DFT results

Crystal; Space group; System; Theory; Result
Rb3Cd2Cl7; I4/mmm; -; r²SCAN+rVV10; E_f -1.9 eV atom⁻¹
ScGaO2(OH)2; Pm; -; r²SCAN; "density 4.33 g/cm3; energy relative to the most stable decomposition products 34 meV per atom; cohesive energy E_c 5.10 eV atom⁻¹"
tungsten aluminium boride (WAlB); Cmcm; (010)-oriented surface; r²SCAN+rVV10; work function 3.5 eV
NiInGe; R-3m; -; r²SCAN; E_f -0.2 eV atom⁻¹
H in W containing 5 ppm of vacancies at 475 °C; -; -; PBE with harmonic solubility and trapping; log10 of the apparent solubility constant in mol/(m³ Pa^(1/2)) -3.17
BeCN2; Pbcm; (001) surface; r²SCAN+rVV10; surface energy γ 0.2 J m⁻²
KCu4Sb2; R-3m; -; r²SCAN; "density 6.17 g/cm3; cohesive energy E_c 3.24 eV atom⁻¹; density of states at the Fermi level 0.241 per eV per atom"
Hf2Pb; I4/mmm; -; r²SCAN+rVV10; "density 14.11 g/cm3; cohesive energy E_c 5.64 eV atom⁻¹; density of states at the Fermi level 0.37 per eV per atom"
Pb3HgF8; Pm-3m; -; r²SCAN; E_f -2.3 eV atom⁻¹
Ni4ZnB4; Pmmn; -; r²SCAN; "density 7.39 g/cm3; cohesive energy E_c 5.19 eV atom⁻¹; density of states at the Fermi level 0.264 per eV per atom"
CsPt2; Cmmm; -; PBE; theoretical bandgap energy 0.0 eV
La2PBr2; P-3m1; -; vdW-DF3-opt2; net spin moment 0.0 μB per atom
ZrAsP; P4/nmm; -; r²SCAN; net spin moment 0.0 μB per atom
Ba3In2N2; Cmcm; (100) surface; r²SCAN+rVV10; surface energy γ 0.6 J m⁻²
LuNi2Si2; I4/mmm; -; r²SCAN; net spin moment 0.0 μB per atom
TaRe2Si2; I4/mmm; -; r²SCAN; volume 14 Å^3/atom
LaIrSi3(110) surface; I4mm; -; r²SCAN; work function 4.0 eV
KNa2BN2; I4/mmm; -; r²SCAN; "density 2.26 g/cm3; energy relative to the most stable decomposition products -36 meV per atom; cohesive energy E_c 3.78 eV atom⁻¹"
K2SiS3; C2/m; -; r²SCAN; r2SCAN-calculated ε_inf 3.29
AgOF; P21/c; -; r²SCAN+D4; "density 6.00 g/cm3; energy relative to the most stable decomposition products 200 meV per atom"
hexagonal Laves phase CeOs2; -; -; PBE; E_f -0.2 eV atom⁻¹
Zr2SiP3; P-4m2; -; LDA; E_f -1.0 eV atom⁻¹
LiMg8ScO10; Cmmm; -; r²SCAN; volume 9 Å^3/atom
PaRh3Be(211) surface; Pm-3m; -; r²SCAN; surface energy γ 1.4 J m⁻²